Calculated properties

Crystal  Symmetry  experiment  Functional  Remark  Result
BTeF  R3m, no. 160  -  PET-MAD-S 1.6+D3(BJ) (machine-learned potential)  -  shear modulus (Hill average) 23.08 GPa; Young's modulus (Hill average) 56.15 GPa; elastic constant C11 131.2 GPa; elastic constant C12 27.14 GPa; elastic constant C13 4.50 GPa; elastic constant C33 32.97 GPa
WV₂C₃  Cm, no. 8  -  PET-MAD-S 1.6 (machine-learned potential)  -  shear modulus (Hill average) 227.6 GPa; Young's modulus (Hill average) 534.4 GPa; Poisson's ratio (Hill average) 0.174; longitudinal speed of sound in a polycrystal 7.893 km/s; transverse speed of sound in a polycrystal 4.959 km/s; elastic Debye temperature 764.2 K
In₂LuAlSe₄S₂  P1, no. 1  -  MACE-MPA-0+D3(BJ) (machine-learned potential)  -  shear modulus (Hill average) 24.11 GPa; Young's modulus (Hill average) 64.49 GPa; highest zone-centre vibration of the computed cell 315.2 cm⁻¹; energy of mixing from In2LuAlS6 and In2LuAlSe6 in the R3 structure 5.098 meV/atom; Poisson's ratio (Hill average) 0.338; longitudinal speed of sound in a polycrystal 4.093 km/s
AlMo₅  Cmmm, no. 65  -  EAM (force field)  -  shear modulus (Hill average) 91.46 GPa; Young's modulus (Hill average) 237.8 GPa; Poisson's ratio (Hill average) 0.300; longitudinal speed of sound in a polycrystal 6.030 km/s; transverse speed of sound in a polycrystal 3.221 km/s; elastic Debye temperature 425.9 K
ordered In₀.₈Ga₀.₂As₀.₆Sb₀.₄  Cm, no. 8  -  SevenNet-l3i5+D3(BJ) (machine-learned potential)  -  shear modulus (Hill average) 17.75 GPa; Young's modulus (Hill average) 47.55 GPa; Poisson's ratio (Hill average) 0.339; Vickers hardness (empirical estimate) 2.681 GPa; longitudinal speed of sound in a polycrystal 3.620 km/s; transverse speed of sound in a polycrystal 1.786 km/s
TiNbTa4  F-43m  -  MACE-MPA-0 (machine-learned potential)  -  shear modulus (Hill average) 52.89 GPa; Young's modulus (Hill average) 144.0 GPa; elastic constant C11 237.7 GPa; elastic constant C12 140.6 GPa; elastic constant C44 56.02 GPa; Poisson's ratio (Hill average) 0.361
MgGa₂S₃Te  P1, no. 1  -  DFT (PBEsol)  -  shear modulus (Hill average) 19.25 GPa; Young's modulus (Hill average) 49.39 GPa; highest zone-centre vibration of the computed cell 348.9 cm⁻¹; Poisson's ratio (Hill average) 0.283; longitudinal speed of sound in a polycrystal 4.092 km/s; transverse speed of sound in a polycrystal 2.251 km/s
CuPd2In3  P-3m1  -  SevenNet-0 (machine-learned potential)  -  shear modulus (Hill average) 9.46 GPa; Young's modulus (Hill average) 27.58 GPa; elastic constant C11 129.6 GPa; elastic constant C12 102.8 GPa; elastic constant C13 93.52 GPa; elastic constant C33 140.6 GPa
B₄NP₃  P3m1, no. 156  -  GFN1-xTB (tight binding)  -  shear modulus (Hill average) 134.2 GPa; Young's modulus (Hill average) 327.2 GPa; elastic constant C11 366.2 GPa; elastic constant C12 117.3 GPa; elastic constant C13 72.75 GPa; elastic constant C33 497.0 GPa
Ta₂O₅  C2/m, no. 12  Ta2O5 (phase not stated): shear modulus 58 GPa (effective C44 of textured sputtered film, surface acoustic waves), Young's modulus 119 GPa (film, e-beam deposited on Co-Cr substrate), Poisson's ratio 0.23 (deposited film), longitudinal speed of sound 4.8 km/s (textured polycrystalline sputtered film), transverse speed of sound 2.6 km/s (textured sputtered film, surface acoustic waves)  DFT (PBEsol)  -  shear modulus (Hill average) 24.42 GPa; Young's modulus (Hill average) 65.29 GPa; Poisson's ratio (Hill average) 0.337; longitudinal speed of sound in a polycrystal 4.122 km/s; transverse speed of sound in a polycrystal 2.043 km/s
Cs₄KCuO₂Te  P4/mmm, no. 123  -  DFT (PBEsol)  -  shear modulus (Hill average) 7.51 GPa; Young's modulus (Hill average) 20.07 GPa; elastic constant C11 36.02 GPa; elastic constant C12 8.69 GPa; elastic constant C13 13.49 GPa
InAsS4  I-4  -  PET-OMAD-S+D3(BJ) (machine-learned potential)  doubtful: it relaxed to a cell whose proportions differ from the given one's by over 8%  shear modulus (Hill average) 15.01 GPa; Young's modulus (Hill average) 37.61 GPa; elastic constant C11 38.84 GPa; elastic constant C12 11.11 GPa; elastic constant C13 23.60 GPa; elastic constant C33 38.78 GPa